Calculated properties

With r²SCAN+rVV10, we obtain for one Sn atom on substrate-free monolayer 1H-MoS2 with a Mo-centred vacancy including three of its first-shell S atoms (cut from the top face) (where it lands from above) a Bader charge of Sn of 0.62 e, a local magnetic moment on the Sn atom from Hirshfeld partitioning of 0.22 μB, a M_tot of 2 μB and a nearest-neighbor Sn–Mo distance of 2.91 Å.
Calculations on a defect pair of Ti on the Si site and a C antisite on the Si site in 4H-SiC (4H polytype, charge 0, C1 symmetry, atom: the defect's C, with 4 C as neighbours) with DFT-r2SCAN (remark: the defect has a further local mode, which wasn't calculated) yield a highest single-atom vibrational wavenumber with all other atoms frozen of 721 1/cm, a second-highest vibrational wavenumber from the single-atom partial Hessian (all other atoms frozen) of 678 1/cm and an Einstein wavenumber along the softest principal axis (all other atoms fixed) of 673 1/cm.
With HSE06 on r²SCAN+rVV10 geometries, we obtain for polar orthorhombic (Pca21) HfO2 with Y on 3.12% of the cation sites, Gd on 3.12% of the cation sites and compensating vacancies on 1.56% of the O sites (stress-free, one quasi-random Hf30YGdO63 cell, uniform polarization reversal with oxygen crossing the cation planes, through Pbcm) (remark: not checked against measurements) a polarisation switching barrier of 189.6 meV per formula unit.
With ωB97M-V/SMD//B3LYP-D4 with no outer waters, we obtain for aqueous-phase [VO(C2O4)(OH)(H2O)2] (distorted octahedral, singlet, ligand bound by 2 carboxyl O; ligand, in any protonation state: oxalate) a minimum Wiberg bond order between V and a carboxyl O of the ligand of 0.48, a largest Wiberg index of the V–O bonds to carboxyl donor atoms of 0.58, a V–oxo Wiberg bond index of 2.14, a bond order between vanadium and coordinated OH⁻ from Wiberg analysis of 1.07, a lowest V–OH2 Wiberg bond index of 0.15 and a largest V–water Wiberg bond order of 0.35.
With DFT-r2SCAN, we obtain for a defect pair of interstitial H and a missing B atom in h-BN [P6_3/mmc, No. 194] (at the measured lattice, charge -1, C2v symmetry, atom: the defect's H, with 1 N as neighbours) a maximum eigenvalue of the atom's 3×3 on-site Hessian block (all other atoms frozen) of 36.7 eV/Å², a middle eigenvalue of the on-site force-constant matrix with all other atoms held fixed of 5.35 eV/Å², a lowest eigenvalue of the single-atom Hessian (all other atoms frozen) of 2.87 eV/Å² and a harmonic zero-point energy difference (H minus D) of 92 meV.
With scalar-relativistic r²SCAN, we obtain for the isolated neutral Y–Xe diatomic system (lowest electronic state found, relative to the separate atoms) (remark: not checked against measurements) a pair potential V(r) at r = 2.4 Å of 2.402 eV, a pair potential V(r) at r = 2.6 Å of 1.203 eV, a pair potential V(r) at r = 2.8 Å of 0.605 eV, a pair potential V(r) at r = 3 Å of 0.310 eV, a pair potential V(r) at r = 3.25 Å of 0.138 eV and a pair potential V(r) at r = 3.5 Å of 0.060 eV.
With PBEsol ΔSCF on HSE06 geometries, we obtain for a Si atom (bonded to 4 O at 1.56 to 1.72 Å; 1.5 Å into the amorphous SiO2 from the SiO2/Al2O3 interface nearest the channel's lower face) in a stack of Al2O3/SiO2 bilayer on (001) silicon (remark: atoms' shifts narrowly missed their lab check; one small model of the interface; the frozen core made Si's shifts 12% too large in test molecules; includes this model's interface dipole) a core-level shift (CLS) of Si 2p from its mean binding energy at interior sites of the silicon layer of 3.48 eV, an initial-state Si 2p CLS (vs. Si interior average) of 1.32 eV and a core-hole screening contribution to the Si 2p shift with respect to the average line inside the elemental silicon of 2.16 eV.
Calculations on Si–O bond cleavage in Si(OH)2F-OSi(OH)3 (a cluster model of SiO2) by H2PO4⁻ in aqueous solution (3 further explicit waters, etchant at 1 mol/L, associative path) with r²SCAN-D4/SMD//B3LYP-D4 (remark: this method missed its lab check) yield a G(reactant complex) − G(separated reactants) at 25 °C of -30.7 kJ/mol, a ΔG of TS1 for Si-O bond formation at 25 °C with respect to the separate reactants of 5.1 kJ/mol, a ΔG(INT) vs. separated reactants (adduct, 25 °C) of -4.0 kJ/mol, a free-energy change from the separated reactants to the second transition state (Si–O bond scission accompanied by hydrogen transfer) at 25 °C of 23.5 kJ/mol and a G(product complex) − G(separated reactants) at 25 °C of -7.8 kJ/mol.
Calculations on an O atom (bonded to 1 In, 1 Ga and 2 Zn; 2.99 Å from the defect) at an O vacancy holding one H (charge -1; as H on metal; the missing O was bonded to 2 In and 1 Zn; nearest metals In at 1.6 Å, In at 2.1 Å, In at 2.2 Å, Zn at 2.6 Å and Zn at 3.1 Å) in a-In–Ga–Zn–O with cation ratio In:Ga:Zn = 3:1:1 with DFT-r2SCAN (remark: not checked against measurements; a learned potential made the glass; it may ionize in a larger cell; metals trap two of the electrons, and in HSE06 such forms are almost never as stable as charge +1; without the cell's charged background, about 0.2 eV higher per unit of positive charge; with the core hole its sign may differ) yield an initial-state O 1s core-level binding energy shift relative to the O average in the defect-free film of 0.96 eV and a change in the atom's initial-state O 1s binding energy on introducing the defect of 0.14 eV.
With CCSD(T)//ωB97X-D3(BJ), we obtain for the gas-phase dissociative electron attachment e⁻ + SnCl2(NH2) → SnCl(NH2) + Cl⁻ (remark: not checked against measurements) a thermochemical onset at 0 K of -1.67 eV.
Calculations on Zn at the Cu(111)/Ta2N(0001) coincidence interface (trigonal Ta2N, Ta-terminated) (one solute atom per 0.72 nm², matched at 13:9 surface cells, rotated by 13.9°, Ta2N strained by -1.2% and -1.2%) with RPBE (remark: the same calculation in r2SCAN missed its lab check; an idealized interface, with no sites tried inside the Ta2N; the conductor would break within itself first) yield a change in ideal work of separation per segregant atom, Rice-Wang thermodynamic model, segregant on the Cu fracture surface (negative if embrittling) of -0.12 eV.
With B3LYP-D4/C-PCM, we obtain for the transition state in the aqueous cleavage of the Si-O bond of Si(OSiH3)3-OSiH3 (a cluster model of SiO2) by water (helped by H3PO4) (3 further explicit waters, etchant at 1 mol/L, direct path with no adduct; at this point: Si-O forms, Si-O breaks and 4 H transfers) a r(Si–O_leaving) of 1.835 Å, a magnitude of the unstable-mode frequency of 565 1/cm, a length of the forming Si–O bond of 1.770 Å and an angle between the forming bond and the leaving-group bond of 178 degrees.
With DFT (LDA), we obtain for yttrium-doped wurtzite Al0.75Sc0.25N (8.33% of cation sites) ((0001) film at +1% biaxial strain, one quasi-random Al32Sc12Y4N48 cell) (remark: the same calculation in HSE06 missed its lab check) a computed bandgap energy (counting any defect levels) of 2.98 eV.
Calculations on an O atom (bonded to 2 Ga and 1 Zn; 3.05 Å from the defect) at interstitial H (charge +1; as a hydroxyl; nearest metals Zn at 2.3 Å, Ga at 2.4 Å, Ga at 2.7 Å, Zn at 2.8 Å and Zn at 3.2 Å) in a-In–Ga–Zn–O with cation ratio In:Ga:Zn = 1:1:4 with DFT-r2SCAN (remark: such values missed their lab check; a learned potential made the glass; includes a lasting rearrangement of the glass) yield a ¹⁷O NMR quadrupolar coupling parameter C_Q of 5.64 MHz and a quadrupole asymmetry parameter η of 0.32.
Calculations on the dissociation of adsorbed Al(CH3)Cl2 into adsorbed Al(CH3)Cl and Cl on the Al/Co-terminated CoAl(110) surface with optB88-vdW//rev-vdW-DF2 (remark: this method puts whole depositions too far uphill) yield a ΔEr (each adsorbed species calculated separately) of -0.31 eV.
With r²SCAN+rVV10, we obtain for the 4-formula-unit SrTiO3 perovskite supercell with 3 Ba substituted for Sr (lowest arrangement found, (111) film clamped to the lattice of SrRuO3, space group Pm) (remark: not checked against measurements; for one orientation of the dopants) a computed bandgap energy of 2.50 eV.